DFT results

| compound | symmetry | case | method | remark | result | measured |
|---|---|---|---|---|---|---|
| SrLaNaSSe2 | Cmcm, no. 63 | - | DFT-PBEsol | without LO-TO splitting | top optical phonon 296 cm⁻¹ | - |
| A15 Ti3Ir | Pm-3n, no. 223 | +3.6% biaxial strain in the (001) plane | DFT-HSE06 | - | lowest optical phonon at the zone centre (negative if imaginary) 86.30 cm⁻¹ | - |
| Sc2GaN3 | P3m1, no. 156 | - | DFT-HSE06 | - | calculated smallest direct gap 3.516 eV | - |
| stannite-type CuMn2InSe4 | I-42m | -0.75% biaxial strain in the (001) plane | DFT (LDA) | - | calculated smallest direct gap 0.693 eV | - |
| L21 NbCo2Al | - | +1.5% shear strain between [001] and [110] | DFT-PBEsol | - | net moment 0.50 μB per atom | unstrained NbCo2Al (L2_1, Fm-3m): saturation moment per atom 0.338 μB |
| K2ThPbSeS3 | Pm | - | DFT-PBEsol | - | lowest optical phonon at the zone centre (negative if imaginary) 45.90 cm⁻¹; mean electronic relative permittivity 5.803; long-wavelength refractive index (mean over directions) 2.409 | - |
| tetradymite-type Sb2SeTe2 | R-3m | - | optB88-vdW | - | energy of formation -0.22 eV per atom | - |
| AgHg2GaSe4 | I-42m, no. 121 | - | MS2 | - | calculated band gap 0.00 eV | - |
| NbRh | P4/mmm, no. 123 | +0.8% biaxial strain in the (100) plane | DFT-HSE06 | without LO-TO splitting | top optical phonon 217 cm⁻¹ | - |
| Sr2MgCu | P4mm, no. 99 | - | PET-OMAD-S (machine-learned potential) | - | lowest optical phonon at the zone centre (negative if imaginary) 50.53 cm⁻¹ | - |
| HfTiNbGa | Cmm2, no. 35 | - | PET-OMAD-S (machine-learned potential) | - | volume 17.4 Å³ per atom | - |
| MgHg3S4 | P-4m2 | - | PET-MAD-S 1.6 (machine-learned potential) | - | bulk modulus 55 GPa | - |
| HfTiWN3 | I4mm | - | DFT-PBEsol | - | Drude plasma energy (mean over directions) 7.334 eV; Drude plasma energy (in the basal plane) 8.867 eV; Drude plasma energy (along c) 2.034 eV; resistivity times mean free path, ρλ (mean over directions) 6.863 10⁻¹⁶ Ω m²; resistivity times mean free path, ρλ (in the basal plane) 4.827 10⁻¹⁶ Ω m²; resistivity times mean free path, ρλ (along c) 43.91 10⁻¹⁶ Ω m² | - |
| Mg2SnSiAs4 | I-4, no. 82 | - | DFT-HSE06 | - | elastic Debye temperature 300.4 K | - |
| η-Mn3N2 | I4/mmm | -2.4% uniaxial strain along [001], other dimensions held | DFT-r2SCAN | - | mean distance to the nearest neighbour 1.958 Å; shortest distance from N to its first shell of neighbours 1.899 Å; longest distance from N to its first shell of neighbours 2.095 Å | - |
| BaSr2ZnSi2O8 | P-3m1, no. 164 | -2.25% biaxial strain in the (11-20) plane, other dimensions held | DD-r2SCANH | - | calculated band gap 8.40 eV | - |
| Be2CuAlTe4 | I-42m, no. 121 | - | DFT-PBEsol | without LO-TO splitting | top optical phonon 472 cm⁻¹ | - |
| TiSe | Pnma | - | vdW-DF3-opt2 | - | density of states within about 0.4 eV of the Fermi level 0.643 states/eV per atom | - |
| RhAl3 | P6_3/mmc, no. 194 | - | PBEsol+DMFT | - | largest lasting moment of a d shell in the paramagnet 0.014 μB; largest instantaneous moment of a d shell 1.108 μB; mass enhancement of the quasiparticles 1.016 | - |
| Ta2Ru | P-3m1, no. 164 | - | PET-MAD-S 1.6 (machine-learned potential) | without LO-TO splitting | top optical phonon 185 cm⁻¹ | - |
| Ti3Ir2NiSi3 | P-62m, no. 189 | - | r2SCAN+rVV10 | - | volume 13.8 Å³ per atom | - |
| magnesium methanide (Mg2C) | Fm-3m, no. 225 | +3% biaxial strain in the (001) plane | r2SCAN+D4 | - | volume 14.0 Å³ per atom | - |
| Ru4Zn2GaGe | P4/mmm | - | SevenNet-l3i5 (machine-learned potential) | - | bulk modulus 188 GPa | - |
| dinickel boride (Ni2B) | C2/m, no. 12 | - | DFT-HSE06 | doubtful: it includes the strain energy of another functional's geometry | energy of formation -0.22 eV per atom | Ni2B (tetragonal, I4/mcm): formation enthalpy -63.8 kJ/mol (298 K) |